Computed values

molybdenum [No. 229], W_Mo-O_i pair, 108-site supercell | r²SCAN (remark: not checked against measurements) | binding energy (of the most stable configuration found, positive if they attract) 0.010 eV
Ru [P63/mmc], Cu-F pair (Cu on Ru's site and F off-centre on a vacant Ru site), 96-site supercell, 3.57 Å apart, on lattice sites 4.27 Å apart, sharing 3 host neighbours, F beside 3 Ru | RPBE on rescaled r2SCAN geometries (remark: the same calculation in r2SCAN missed its lab check on indium's pairs in Cu and Ag; may include binding to the vacancy beside F) | binding energy (positive if they attract) 0.014 eV
single rhenium atom on free-standing graphene with a divacancy whose 4 rim atoms alternate N, O, N, ... | HSE06+rVV10 on r2SCAN+rVV10 geometries (remark: the same calculation in r2SCAN+rVV10 missed its lab check; a lower state that displaces an atom of the sheet isn't counted) | binding energy (at its deepest site, against the free atom, positive if bound) 3.92 eV | energy relative to an adatom on the pristine sheet (at its deepest site) -3.91 eV
Sn single atom + V_Te(top) in free-standing 1H-MoTe₂ monolayer | rev-vdW-DF2 on r2SCAN+rVV10 geometries (remark: the same calculation in r2SCAN+rVV10 missed its lab check) | binding energy (at its deepest site, against the free atom, positive if bound) 3.70 eV | energy relative to the free atom (at the transition state for passing through) 0.59 eV | energy relative to an adatom on the pristine sheet (at its deepest site) -2.52 eV | energy relative to an adatom on the pristine sheet (at the transition state for passing through) 1.77 eV
nickel monoaluminide [No. 221], Cl_Ni–O_Ni pair (with O off-center), CsCl type structure, 108-site supercell, 5.19 Å apart, on lattice sites 4.05 Å apart, sharing no host neighbours, O beside 4 Al and 1 Ni | r²SCAN (remark: not checked against measurements; may include binding to the vacancy beside O; the interaction reaches far, so further shells and periodic images may matter) | binding energy (positive if they attract) 0.036 eV
one Cs atom on free-standing monolayer 1H-WS2 with a vacancy of one W and three of its S neighbours (cut from the upper face) | r2SCAN+rVV10 (remark: this method missed its lab check) | binding energy (at its deepest site, against the free atom, positive if bound) 3.16 eV | energy relative to the free atom (at the transition state for passing through) 2.26 eV | energy relative to bulk Cs (at its deepest site) -2.39 eV | energy relative to bulk Cs (at the transition state for passing through) 3.03 eV | energy relative to an adatom on the pristine sheet (at its deepest site) -1.47 eV | energy relative to an adatom on the pristine sheet (at the transition state for passing through) 3.95 eV
one Re atom on free-standing monolayer 1T-HfS2 with one S vacancy in the upper face | HSE06+rVV10 on r2SCAN+rVV10 geometries (remark: the same calculation in r2SCAN+rVV10 missed its lab check) | binding energy (at its deepest site, against the free atom, positive if bound) 4.76 eV | energy relative to the free atom (at the transition state for passing through) -2.55 eV | energy relative to an adatom on the pristine sheet (at its deepest site) -1.20 eV | energy relative to an adatom on the pristine sheet (at the transition state for passing through) 1.00 eV
metallic rhodium [No. 225], interstitial C paired with interstitial N, 108-site supercell | r²SCAN (remark: not checked against measurements) | binding energy (of the most stable configuration found, positive if they attract) -0.026 eV
copper [No. 225], Ni_Cu-B_i pair, 108-site supercell, 4.03 Å apart, sharing 1 host neighbour, B beside 6 Cu | PBEsol on rescaled r2SCAN geometries (remark: not checked against measurements; the lone B has another site of nearly the same energy; may not be converged with the k-mesh) | binding energy (positive if they attract) -0.002 eV
one cadmium atom on free-standing monolayer 1H-WS₂ with oxygen in place of one sulfur of the upper face | HSE06+rVV10 on r2SCAN+rVV10 geometries (remark: the same calculation in r2SCAN+rVV10 missed its lab check) | binding energy (at its deepest site, against the free atom, positive if bound) 0.35 eV | energy relative to the free atom (at the transition state for passing through) 7.69 eV | energy relative to an adatom on the pristine sheet (at its deepest site) -0.13 eV | energy relative to an adatom on the pristine sheet (at the transition state for passing through) 7.92 eV
one cadmium atom on free-standing monolayer 1H-MoSe₂ with oxygen in place of one selenium of the upper face | r2SCAN+rVV10 (remark: this method missed its lab check) | binding energy (at its deepest site, against the free atom, positive if bound) 0.52 eV | energy relative to the free atom (at the transition state for passing through) 4.44 eV | energy relative to bulk Cd (at its deepest site) 0.81 eV | energy relative to bulk Cd (at the transition state for passing through) 5.77 eV | energy relative to an adatom on the pristine sheet (at its deepest site) -0.27 eV | energy relative to an adatom on the pristine sheet (at the transition state for passing through) 4.69 eV
one Li atom on free-standing pristine graphene, at 2% biaxial tension | r2SCAN+rVV10 (remark: this method missed its lab check) | binding energy (at its deepest site, against the free atom, positive if bound) 1.58 eV | energy relative to the free atom (at the transition state for passing through) 5.09 eV | energy relative to bulk Li (at its deepest site) 0.04 eV | energy relative to bulk Li (at the transition state for passing through) 6.71 eV
Pb adatom on a free-standing 1T-TiS₂ monolayer containing a single top-layer S vacancy | rev-vdW-DF2 on r2SCAN+rVV10 geometries (remark: the same calculation in r2SCAN+rVV10 missed its lab check) | binding energy (at its deepest site, against the free atom, positive if bound) 3.31 eV | energy relative to the free atom (at the transition state for passing through) 0.28 eV | energy relative to an adatom on the pristine sheet (at its deepest site) 0.09 eV | energy relative to an adatom on the pristine sheet (at the transition state for passing through) 3.68 eV
one V atom on free-standing monolayer 1H-MoS2 with three empty S columns about one ring | RPBE on r2SCAN+rVV10 geometries (remark: the same calculation in r2SCAN+rVV10 missed its lab check) | binding energy (at its deepest site, against the free atom, positive if bound) 4.89 eV | energy relative to the free atom (at the transition state for passing through) -3.12 eV | energy relative to an adatom on the pristine sheet (at its deepest site) -2.88 eV | energy relative to an adatom on the pristine sheet (at the transition state for passing through) -1.11 eV
NiSi [Pnma], H-O pair (interstitial H and O off-centre on a vacant Ni site), MnP type structure, 96-site supercell, 2.32 Å apart, sharing no host neighbours, H beside 1 Ni and 1 Si, O beside 3 Si | RPBE on rescaled r2SCAN geometries (remark: not checked against measurements; may include binding to the vacancy beside O) | binding energy (positive if they attract) 0.379 eV
one Na atom on free-standing pristine graphene, at 4% biaxial tension | r2SCAN+rVV10 (remark: this method missed its lab check) | binding energy (at its deepest site, against the free atom, positive if bound) 1.32 eV | energy relative to the free atom (at the transition state for passing through) 10.99 eV | energy relative to bulk Na (at its deepest site) -0.19 eV | energy relative to bulk Na (at the transition state for passing through) 12.12 eV
one Cl atom on suspended single-layer 1H-MoS₂ with one upper-face S replaced by O | HSE06-D3(BJ) on r2SCAN+rVV10 geometries (remark: barely checked against measurements) | binding energy (at its deepest site, against the free atom, positive if bound) 0.79 eV | energy relative to ½ Cl2 (at its deepest site) 0.53 eV | energy relative to an adatom on the pristine sheet (at its deepest site) 0.01 eV
Ir [Fm-3m], Mn-N pair (Mn on Ir's site and interstitial N), 108-site supercell, 3.22 Å apart, sharing 2 host neighbours, N beside 4 Ir | RPBE on rescaled r2SCAN geometries (remark: not checked against measurements) | binding energy (positive if they attract) 0.022 eV
lone F atom on free-standing monolayer h-BN with a hexagonal hole made by removing the six atoms of one ring | rev-vdW-DF2 on r2SCAN+rVV10 geometries (remark: barely checked against measurements) | binding energy (at its deepest site, against the free atom, positive if bound) 5.77 eV | energy relative to ½ F2 (at its deepest site) -4.60 eV | energy relative to an adatom on the pristine sheet (at its deepest site) -3.69 eV